Calculated properties

EAM (force field) run on CuAl3 [C2/m] finished: cell volume per atom = 15.5 A^3/atom
GGA-PBEsol run on B₁₉GeAl₄Sb₂₄ [P3m1, No. 156] finished: lattice constant a = 7.570 angstrom, cell length c = 19.12 angstrom
DFT-LDA run on TaMoS2Se2 [P-6m2], Bi substituting for Ta, 1 in 4 (remark: doubtful: it includes the strain energy of another functional's geometry) finished: substitution energy E_sub = 4.94 eV
rev-vdW-DF2 run on beta-trisilicon tetranitride(0001) slab [P6₃/m, No. 176], 5.8 Å film (remark: doubtful: it includes the strain energy of another functional's geometry) finished: γ_surf = 2.89 J/m2 [lab value: Si3N4 (phase not stated): mean surface energy 1.8 J/m² (powder, clean, not oxidised)]
GFN1-xTB (tight binding) run on NbWMo₂S₈ [P3m1, No. 156], neutral W_Mo (site 1 of 2), 36-atom cell finished: density of states within about 0.4 eV of the Fermi energy = 0.240 states/eV per atom
MACE-MPA-0+D3(BJ) (machine-learned potential) run on Ga₆AsN₅ [P31m, No. 157], Pb_Ga (site 2 of 3), 1 in 18 finished: substitution energy E_sub = 2.56 eV
DFT-LDA run on body-centered cubic elemental tantalum, neutral Hᵢ, 32-atom cell, from the pure elements (remark: doubtful: it includes the strain energy of another functional's geometry) finished: ΔEf = -0.94 eV
DFT-LDA run on Se₂S₇ [P1, No. 1] finished: calculated band gap = 1.32 eV
r²SCAN+D3(BJ) run on Ga4Sb3As [P-43m] (remark: doubtful: it includes the strain energy of another functional's geometry) finished: mixing energy relative to GaAs and GaSb in the F4̄3m structure = 23.89 meV/atom
DFT-LDA run on ordered W₀.₅Mo₀.₅O₃ [Pm, No. 6] (remark: doubtful) finished: hole effective mass (harmonic mean over directions) = 1.730 m_e
PET-OMAD-S (machine-learned potential) run on TiMoS3Se [P3m1], neutral Se-on-S antisite (site 1 of 6), 36-atom cell, from the pure elements (remark: doubtful: it includes the strain energy of another functional's geometry) finished: ΔEf = 0.37 eV
PBE+D3(BJ) run on TaSnSe₄ [P2/m, No. 10] finished: cell volume per atom = 24.2 A^3/atom
PET-OMat-S (machine-learned potential) run on NbSi₃C₄ [P3m1, No. 156], P_Si (site 2 of 3), 1 in 12 finished: substitution energy E_sub = 0.56 eV
DFT-LDA run on ordered Hf₀.₇₅Zr₀.₂₅O₂ [P1, No. 1], N_O (site 8 of 8), 1 in 16 finished: net spin magnetic moment per cell = 1 Bohr magnetons, max. atomic spin moment ms = 0.484 Bohr magnetons
HSE run on Sr₂CaF₆ [P3̄m1, No. 164] finished: calculated largest energy gap near the Fermi level = 9.334 eV, calculated gap between the highest occupied and lowest unoccupied levels = 9.334 eV
r²SCAN+D3(BJ)+SOC run on rock-salt LuS [Fm-3m], (001) surface, 10.6 Å film (remark: doubtful: it includes the strain energy of another functional's geometry) finished: γ_surf = 0.93 J/m2